DFT results

Si3H8 adsorbed on Si-terminated CoSi2(111) precovered with 5.4 Co per nm², 1.12 nm² cell by RPBE//rev-vdW-DF2 (remark: the same calculation in rev-vdW-DF2 missed its lab check on clean surfaces; a pose with a barely broken bond is lower; an adsorbed state may be short-lived; it may split as it lands) => adsorption energy, with more negative values meaning stronger binding -1.82 eV
ZrO2 on SiO2 (both amorphous), Zr atom (bonded to 6 O at 1.94 to 2.55 Å; 2.8 Å from the defect's centre; 1.8 Å into the amorphous ZrO2 from the interface) at interstitial H (charge +1; 0.9 Å into the amorphous ZrO2 from the interface) in a stack by r²SCAN ΔSCF on HSE06 geometries (remark: atoms' shifts narrowly missed their lab check; one small model of the interface; includes a wider rearrangement of the stack) => Zr 3d binding energy shift relative to the average inside the defect-free amorphous ZrO2 0.25 eV
bare (111) surface of cubic bixbyite In2O3, C atom (bonded to 3 H and C; C-C 1.51 Å) of intact adsorbed iPrOH, coverage 0.56 per nm² by r²SCAN on r²SCAN+rVV10 geometries => ground-state Bader charge of C -0.02 e, Bader atomic charge q(C) in the core-hole final state, hole charge counted -1.11 e, adsorbate Bader electron gain in the core-hole state (overstates charge transfer) 0.12
reaction Pt(CH3)2(cod)* + O* → Pt(CH2)(CH3)(cod)* + OH* on Pt(111), cod: 1,5-cyclooctadiene by harmonic transition-state theory on r²SCAN+rVV10//rev-vdW-DF2 (remark: the same calculation in rev-vdW-DF2 missed its lab check on barriers; a lower path, on which other bonds change too, may exist; a much lower path may exist) => log10(k_f/s⁻¹) at 200 °C, per site at unit coverages -4.9, log10(k_f/s⁻¹) at 300 °C, per site at unit coverages -1.7, log10(k_f/s⁻¹) at 400 °C, per site at unit coverages 0.5
otherwise H-covered Si(001)-2×1 with rebonded SB steps, reaction Br* + H* → HBr(g) (recombinative desorption) at two neighbouring rebonded atoms at a step's foot (Si-Br and Ge-H), 4.73 nm² cell by r²SCAN+rVV10 => zero-point energy correction to the reaction energy to the separated products -0.07 eV
bare h-La2O3(0001), surface O atom (bonded to La, and to C of the adsorbate; 1.8 Å above the adsorbate-free surface's top heavy atom) beside intact adsorbed Mo(CO)6, coverage 0.83 per nm² by r²SCAN+rVV10 (remark: a bond of the surface opens) => d(O–La) 2.53 Å, substrate–adsorbate bond distance d(O–C) 1.25 Å
Cu2O (space group Pn-3m), Ir on Cu's site by r²SCAN with HSE06 band edges => zero-phonon line for electron capture in charge state +1 1.14 eV, d_FC (electron capture, initial charge state +1) 0.06 eV, emission FWHM at 300 K for electron capture in charge state +1 0.13 eV
breaking of the Zr-O bond in a cluster model of ZrO2, Zr(OH)3-OZr(OH)3, on reaction with HF in the aqueous phase, 2 further explicit waters, etchant at 1 mol/L, a path on which the metal first binds the new group by r²SCAN-D4/SMD//B3LYP-D4 (remark: this method missed its lab check; includes the metal's uptake of water; the metal may hold too few waters; forms with a further bridge, which can be much lower, were left out) => free energy of the product complex with respect to the isolated reactants at 25 °C -55.8 kJ mol⁻¹